DFT results

amorphous InGaZnO4 (a-InGaZnO4), Zn atom (neighbours O at 1.91, 2.01 and 2.03 Å; H at 1.67 Å; nearest metal Zn at 2.98 Å; 1.67 Å from the defect) at interstitial H (charge -1; as H on metal; nearest metals Zn at 1.7 Å, Zn at 1.7 Å, Zn at 2.6 Å, Zn at 2.8 Å and Zn at 3.3 Å) | LAK ΔSCF on r²SCAN geometries (remark: not checked against measurements; a learned potential made the glass; usually not the lowest form at this charge; includes a lasting rearrangement of the glass; without the cell's charged background, about 0.2 eV higher per unit of positive charge) | ΔE_B(Zn 2p) with respect to the pristine-film Zn average: -0.05 eV
amorphous In-Ga-Zn oxide (In:Ga:Zn = 1:1:4), Zn atom (neighbours O at 2.02, 2.04, 2.08, 2.13, 2.35 and 2.36 Å; nearest metal Zn at 2.71 Å; 2.47 Å from the defect) at interstitial H (charge +1; as a hydroxyl; nearest metals Zn at 2.4 Å, Zn at 2.4 Å, Zn at 2.5 Å, Zn at 2.7 Å and Zn at 2.8 Å) | LAK ΔSCF on r²SCAN geometries (remark: not checked against measurements; a learned potential made the glass; without the cell's charged background, about 0.2 eV higher per unit of positive charge) | ΔE_B(Zn 2p) with respect to the pristine-film Zn average: -0.29 eV
amorphous indium gallium zinc oxide with an atomic ratio of In:Ga:Zn = 5:1:6, Zn atom (with a share of the trapped electrons; neighbours O at 1.93, 2.08 and 2.13 Å; nearest metal Zn at 2.46 Å; 1.64 Å from the defect) at an O vacancy holding one H (charge -1; as H on metal; the missing O was bonded to 1 In and 3 Zn; nearest metals Zn at 1.6 Å, Zn at 1.8 Å, In at 2.0 Å, Zn at 2.2 Å and Zn at 3.1 Å) | HSE06 ΔSCF on r²SCAN geometries (remark: not checked against measurements; a learned potential made the glass; it may ionize in a larger cell; metals trap two of the electrons, and in HSE06 such forms are almost never as stable as charge +1; without the cell's charged background, about 0.2 eV higher per unit of positive charge) | ΔE_B(Zn 2p) with respect to the pristine-film Zn average: -0.34 eV
amorphous In-Zn oxide (In:Zn = 1:3), Zn atom (with a share of the trapped electrons; neighbours O at 2.01, 2.01 and 2.12 Å; nearest metal Zn at 2.44 Å; 4.29 Å from the defect) at interstitial H (charge -1; as a hydroxyl; nearest metals Zn at 2.2 Å, Zn at 2.4 Å, Zn at 2.4 Å, In at 2.6 Å and Zn at 2.7 Å) | LAK ΔSCF on r²SCAN geometries (remark: not checked against measurements; a learned potential made the glass; it may ionize in a larger cell; metals trap two of the electrons, and in HSE06 such forms are almost never as stable as charge +1; includes a lasting rearrangement of the glass; without the cell's charged background, about 0.2 eV higher per unit of positive charge) | ΔE_B(Zn 2p) with respect to the pristine-film Zn average: -0.06 eV
wurtzite ZnO (space group P63mc), vacancy of O, charge +2, atom: Zn with 3 O at 1.89 to 1.90 Å, 2.4 Å from the defect | PBEsol ΔSCF on r²SCAN geometries (remark: such values missed their lab check, which had only other elements) | binding-energy shift of the Zn 2p photoemission peak from its position in the defect-free material: 1.60 eV
amorphous gallium zinc oxide with an atomic Ga:Zn ratio of 1:5, Zn atom (with a share of the trapped electrons; neighbours O at 2.02, 2.06 and 2.17 Å; nearest metal Zn at 2.51 Å; 3.29 Å from the defect) at an O vacancy holding one H (charge -1; as H on metal; the missing O was bonded to 4 Zn; nearest metals Zn at 1.8 Å, Zn at 1.8 Å, Zn at 2.2 Å, Zn at 2.7 Å and Zn at 3.3 Å) | r²SCAN ΔSCF (remark: not checked against measurements; a learned potential made the glass; metals trap two of the electrons, and in HSE06 such forms are almost never as stable as charge +1; without the cell's charged background, about 0.2 eV higher per unit of positive charge) | ΔE_B(Zn 2p) with respect to the pristine-film Zn average: -0.10 eV
amorphous indium gallium zinc oxide with an atomic ratio of In:Ga:Zn = 2:2:1, Zn atom (neighbours O at 1.88, 1.94, 2.01 and 2.03 Å; nearest metal In at 2.92 Å; 2.66 Å from the defect) at interstitial H (charge +1; as a hydroxyl; nearest metals Ga at 2.3 Å, Ga at 2.4 Å, Ga at 2.6 Å, Zn at 2.7 Å and In at 2.7 Å) | HSE06 ΔSCF on r²SCAN geometries (remark: not checked against measurements; a learned potential made the glass; without the cell's charged background, about 0.2 eV higher per unit of positive charge) | ΔE_B(Zn 2p) with respect to the pristine-film Zn average: -0.24 eV
amorphous indium gallium zinc oxide with an atomic ratio of In:Ga:Zn = 4:2:3, Zn atom (neighbours O at 2.00, 2.02, 2.03 and 2.47 Å; H at 1.66 Å; nearest metal Zn at 3.00 Å; 1.66 Å from the defect) at interstitial H (charge -1; as H on metal; nearest metals Zn at 1.7 Å, In at 2.0 Å, Zn at 2.4 Å, Ga at 3.2 Å and In at 3.2 Å) | LAK ΔSCF on r²SCAN geometries (remark: not checked against measurements; a learned potential made the glass; usually not the lowest form at this charge; without the cell's charged background, about 0.2 eV higher per unit of positive charge) | ΔE_B(Zn 2p) with respect to the pristine-film Zn average: -0.19 eV
amorphous indium gallium zinc oxide with an atomic ratio of In:Ga:Zn = 3:1:2, nearest metal to an H on metal at an O vacancy holding one H (charge +1) | LAK ΔSCF on r²SCAN geometries (remark: not checked against measurements; a learned potential made the glass; without the cell's charged background, about 0.2 eV higher per unit of positive charge; some sites include a lasting rearrangement of the glass) | ΔE_B(Zn 2p) relative to the Zn average in the defect-free film (mean of 8 sites where the atom is Zn): 0.29 eV | min. ΔBE(Zn 2p) (8 Zn sites, vs. mean Zn BE of the defect-free film): 0.01 eV | shift in Zn 2p core-electron binding energy (ΔCEBE) from the Zn average of the film without defects, maximum of 8 zinc sites: 0.58 eV
amorphous Ga-Zn oxide (Ga:Zn = 1:1), Zn atom (neighbours O at 1.95, 2.00 and 2.21 Å; H at 1.58 Å; nearest metal Ga at 3.11 Å; 1.58 Å from the defect) at interstitial H (charge -1; as H on metal; nearest metals Zn at 1.6 Å, Ga at 2.2 Å, Ga at 2.4 Å, Ga at 2.9 Å and Ga at 3.0 Å) | HSE06 ΔSCF on r²SCAN geometries (remark: not checked against measurements; a learned potential made the glass; usually not the lowest form at this charge; without the cell's charged background, about 0.2 eV higher per unit of positive charge) | ΔE_B(Zn 2p) with respect to the pristine-film Zn average: 0.13 eV
amorphous In-Ga-Zn oxide (In:Ga:Zn = 2:1:1), Zn atom (neighbours O at 1.91, 1.92, 1.94 and 2.04 Å; nearest metal Zn at 2.86 Å; 2.08 Å from the defect) at an O vacancy (charge +2; the missing O was bonded to 3 In and 1 Zn; nearest metals Zn at 2.1 Å, In at 2.2 Å, In at 2.8 Å, In at 2.9 Å and Ga at 3.1 Å) | r²SCAN ΔSCF (remark: not checked against measurements; a learned potential made the glass; includes a lasting rearrangement of the glass; without the cell's charged background, about 0.2 eV higher per unit of positive charge) | ΔE_B(Zn 2p) with respect to the pristine-film Zn average: 0.43 eV